DFT results

According to HSE06-D3//r²SCAN+rVV10, pyridine adsorbed on α-cristobalite SiO2(101) with 4.9 OCH3 per nm² (coverage 0.61 per nm², intact) (remark: not checked against measurements; distant slab atoms move, so it may depend on the cell's size) has an adsorption energy, negative when adsorption is favourable of -0.46 eV.

At the rev-vdW-DF2//r²SCAN+rVV10 level, the etch step (*N)2(*NH)SiH + HF(g) → (*N)(*NH)SiHF + *NH (HF breaking the Si-N back bond (to *N)) on β-Si3N4(0001) with 6.0 Si-H and 6.0 NH per nm² (1.50 nm² cell) (remark: not checked against measurements) shows a binding energy of the reactant to the surface (negative if bound) of -0.48 eV, a product energy relative to the separated reactants of 0.08 eV and an energy of reaction from isolated reactants to product at the most favorable site sampled of -0.39 eV.

According to harmonic transition-state theory on rev-vdW-DF2, the step 1,3-cyclohexadiene* → cyclo[CH₂CHCHCHCHCH]* + H* on Mo(110) bearing a precoverage of 2.7 CH₂CHCH₂ per nm² (1.12 nm² cell, chd: 1,3-cyclohexadiene) (remark: this method missed its lab check on clean surfaces' barriers; the layer rearranges into a higher form than its reference, and a lower one may exist; may be too fast, as any rise to the separated fragments isn't counted) has a base-10 logarithm of the forward reaction rate constant in s⁻¹ at 200 °C of 12.5, a base-10 logarithm of the forward reaction rate constant in s⁻¹ at 300 °C of 12.6 and a base-10 logarithm of the forward reaction rate constant in s⁻¹ at 400 °C of 12.7.

At the r2SCAN level, As-doped Si₃Ge (P-4m2, 0.521% of Si sites substituted, 1.9×10²⁰ cm⁻³) (ordered alloy, periodic array of neutral dopants, site beside 2 Si and 2 Ge, at the undoped r2SCAN lattice, site symmetry mm2, no spin-orbit coupling) (remark: not checked against measurements; another form is close in energy, and other methods may prefer it) shows a VBM shift upon doping, with host-core alignment of -0.010 eV, a VBM spectral weight of 99 %, an arsenic character of the valence band edge of 0.3 %, a conduction-band shift ΔE_c relative to the undoped crystal, aligned at the host cores of -0.018 eV, an unfolded weight at the conduction band edge E_c of 100 % and an As character at the bottom of the conduction band of 0.6 %.